Crystal & Space group & Case & Theory & Remark & Result \\
\hline
a-In-Zn-O (cation ratio In:Zn = 1:3) & - & Zn atom (bonded to 4 O; 3.23 Å from the defect) at interstitial H (charge -1; as a hydroxyl; nearest metals Zn at 2.3 Å, Zn at 2.4 Å, In at 2.7 Å, Zn at 2.7 Å and Zn at 2.8 Å) & HSE06 on r²SCAN geometries & such values missed their lab check; a learned potential made the glass; it may ionize in a larger cell; metals trap two of the electrons, and in HSE06 such forms are almost never as stable as charge +1 & ⁶⁷Zn NQCC (C_Q) 18.5 MHz \\
GaSb & - & Ge-on-Sb substitution, charge state -1 & r2SCAN & - & d(Ge–Ga) for the 4 closest Ga atoms 2.46 Å; stretching force constant between germanium and each of its 4 nearest gallium atoms 6.1 eV/Å² \\
pristine AlN(11-20) & - & reaction GaCl(g) → GaCl* (adsorption of a growth species), cell area 1.07 nm² & rev-vdW-DF2//r²SCAN+rVV10 & not checked against measurements & adsorption energy (negative if bound) -2.01 eV \\
In2O3 (cubic, Ia-3) with 6.25% Si occupancy of the In sublattice (1.9×10²¹ cm⁻³) & - & uncharged dopants in a regular array, each next to 6 oxygen atoms, r2SCAN lattice as before doping, point symmetry -3 at the dopant, SOC ignored & TASK on r²SCAN geometries & not checked against measurements; another form is close in energy, and other methods may prefer it & energy shift upon doping of the lowest component of the split valence band maximum -0.288 eV; spectral weight of the lowest VBM-derived level 12 %; doping-induced shift of the second-lowest VBM-derived level -0.095 eV; second-lowest-sublevel spectral weight of the split valence band edge E_v 13 %; shift on doping of the third-lowest level into which the valence band edge splits 0.062 eV; spectral weight of the third-lowest level into which the valence band edge splits 33 % \\
the transition state in the aqueous cleavage of the Sn-O bond of Sn(OH)3-OSn(OH)3 (a cluster model of SnO2) by acid hydrolysis with H3O⁺ & - & 4 further explicit waters, etchant at 1 mol/L, hydrolysis; at this point: Sn-O breaks & ωB97M-V/SMD//B3LYP-D4 & - & Wiberg bond index of the Sn–O bond to the leaving group 0.07; IAO charge on the central Sn atom 1.98 e; IAO charge on the leaving O -0.88 e \\
Si & Fd-3m & C on Si's site at the perfect 60° dislocation, Burgers vector 1/2⟨110⟩, line along ⟨110⟩, glide plane (111), core structure: glide set, with a 5/7 ring and its core atoms paired along the line, one defect per 15.4 Å of line & HSE06 on r²SCAN geometries & the same calculation in r2SCAN missed its lab check & defect–dislocation interaction energy at defect charge q = 0, with attraction counted as positive 1.37 eV \\
an O vacancy with added S near the interface of amorphous Al2O3 on bixbyite In2O3(001) & - & 0.1 Å into the amorphous Al2O3 from interface 1 & HSE06 & one site in one model; includes a wider rearrangement of the stack; not checked against measurements & dissociation energy for release of a free S atom, defect charge q = +1 in both initial and final states 1.57 eV; dissociation energy for release of a free S atom, defect charge q = 0 in both initial and final states 2.72 eV \\
the gas-phase ligand exchange SiHCl3 + TiCl4 → SiCl4 + TiHCl3 & - & - & ωB97M-V//ωB97X-D3(BJ) & not checked against measurements & 298 K activation enthalpy for the singlet channel measured from the separated-reactant asymptote 125.9 kJ/mol \\
gas-phase reaction TaF5(NMe3) → TaF5 + NMe3 & - & - & a collision-limit estimate on CCSD(T)//PBE0-D3(BJ) & not checked against measurements & log10 of an upper bound on the high-pressure rate constant in s⁻¹ at 200 °C 1.6; log10 of an upper bound on the high-pressure rate constant in s⁻¹ at 300 °C 4.4; log10 of an upper bound on the high-pressure rate constant in s⁻¹ at 400 °C 6.4 \\
amorphous SiO2 with 4.1 OH/nm² & - & (cyclopentadienyl)tris(dimethylamido)hafnium adsorbed on a full inhibitor layer of acetic acid (bound by AcOH + OH* → C2H3O2* + H2O; 3.4 per nm²), less one molecule per cell,, surface cell area 1.45 nm² & rev-vdW-DF2//r²SCAN+rVV10 & not checked against measurements; one patch of a glass that a learned potential made; the slab has a lower form & non-dissociative adsorption energy (negative if bound) -0.80 eV \\
gallium-doped ZrO2 in the polar Pca2_1 phase, Ga on 12.5% of cation sites with compensating V_O on 3.12% of O sites & - & unstressed, one Zr28Ga4O62 SQS, uniform polarization inversion, polar → tetragonal → reversed polar & HSE06 on r²SCAN+rVV10 geometries & not checked against measurements; the polar phase is strongly distorted; the reversed state isn't stable & energy barrier to the tetragonal phase 4.2 meV per formula unit \\
clean Mo(110) surface & - & B atom (in BH2; bonded to 2 H, and to 4 Mo of the surface) of the adsorbed product of the step BH3 → BH2* + H*, adsorbed at a surface density of 0.89 × 10¹⁴ per cm² & RPBE ΔSCF on r²SCAN+rVV10 geometries & its lab check passed, but had no case like this; the product may have lower forms & B 1s BE (vs. E_F, one-point calibration to experiment) 188.52 eV \\
low-density a-InGaZnO4 (ρ = 5.53 g/cm³) & - & O atom (bonded to 1 In, 2 Ga and 1 Zn; 3.85 Å from the defect) at an O vacancy (charge +2; the missing O was bonded to 1 In and 2 Ga; nearest metals In at 2.3 Å, Ga at 2.5 Å, Zn at 2.9 Å, Ga at 3.1 Å and Ga at 3.5 Å) & LAK on r²SCAN geometries & such values missed their lab check; a learned potential made the glass & ¹⁷O quadrupolar coupling constant C_Q 2.32 MHz \\
the gas-phase ion-pair formation e⁻ + SiMe3(NCO) → SiMe3⁺ + NCO⁻ + e⁻ & - & - & ωB97M-V//ωB97X-D3(BJ) & not checked against measurements & minimum energy thermochemically required for the reaction at 0 K 7.99 eV \\
gaseous BCl2(dmae) & - & name: dichloro(2-dimethylaminoethoxy)borane & ωB97X-D3(BJ) & - & Hirshfeld charge of the boron atom 0.12 e; Hirshfeld q_min(Cl) -0.19 e; maximum Hirshfeld atomic charge q_max(Cl) -0.16 e; Hirshfeld charge on the 2-dimethylaminoethoxo ligand 0.22 e \\
the reaction Ru(EtCp)(dmpd)* → Ru(cyclo[C(CHCH3)CHCHCHCH])(dmpd)* + H* on Ru(0001) precovered with 1.3 dmpd per nm² & - & 1.59 nm² cell, dmpd: 2,4-dimethylpentadienyl & r²SCAN+rVV10//rev-vdW-DF2 & the same calculation in rev-vdW-DF2 missed its lab check on clean surfaces' barriers; it binds differently on the clean surface & E_TS(covered) − E_TS(clean), both relative to the gas phase 0.61 eV \\